When trigonal Cd8SSe4Te3 (space group P3m1, #156) is calculated with hybrid DFT (HSE06) (remark: doubtful: it includes the strain energy of another functional's geometry), the energy of mixing from Cd2SeS and Cd2TeSe in the P3m1 structure is 2.651 meV/atom.